{"formula": "orthorhombic Zn2MgO3(110) surface", "sg": "#20", "case": "12.9 Å thick film", "xc": "DFT (LDA)", "ionization potential (IP) [eV]": 6.44}
{"formula": "monoclinic ZrHf2S4Te2", "sg": "#12", "case": "atomically thin sheet, number of layers: 2", "xc": "rev-vdW-DF2", "ionization potential (IP) [eV]": 5.13}
{"formula": "VGeO4", "sg": "I41md", "case": "(110) surface, 8.9 Å film", "xc": "mBEEF", "ionization potential (IP) [eV]": 6.47}
{"formula": "triclinic InSe3", "sg": "#1", "case": "atomically thin sheet, number of layers: 2", "xc": "HISS", "remark": "doubtful", "ionization potential (IP) [eV]": 5.75}
{"formula": "trigonal HgCdSSe(11-20) surface", "sg": "#156", "case": "8.5 Å thick film", "xc": "DFT (PBEsol)", "ionization potential (IP) [eV]": 5.74}
{"formula": "PbCdSnTe3", "sg": "Imm2", "case": "(010) surface, 12.6 Å film", "xc": "DFT (r2SCAN)", "ionization potential (IP) [eV]": 4.32}
{"formula": "monoclinic HgCd4S4Se(010) surface", "sg": "#8", "case": "8.3 Å thick film", "xc": "DFT (PBEsol)", "ionization potential (IP) [eV]": 5.84}
{"formula": "tetragonal ordered In0.5Ga0.5Te(101) surface", "sg": "#140", "case": "5.2 Å thick film", "xc": "DFT (r2SCAN)", "ionization potential (IP) [eV]": 4.74}